Calculated properties

Formula  Space group  Functional  Density of states within about 0.4 eV of the Fermi energy [states/eV per atom]
TiInO₃  #161  DFT-PBE  0.380